Compound; Symmetry; Case; Theory; Remark; Result
BeCdSi2As4; I-4; -0.75% axial strain in the [001] direction; DFT-r2SCAN; -; volume 21.3 Å³ per atom
CoGa2; P4/mmm; -; rev-vdW-DF2; without LO-TO splitting; ω_max(Γ) 288 cm⁻¹
Ta3Pd2; I4/mmm; -2% (001) biaxial strain; DFT-HSE06; without LO-TO splitting; ω_max(Γ) 204 cm⁻¹
PbSe2; Pnnm; -; DFT-HSE06; -; "lattice constant a 5.709 Å; b-axis lattice constant 7.371 Å; lattice constant c 4.598 Å; density 6.268 g cm⁻³; mean nearest-neighbor separation 2.595 Å"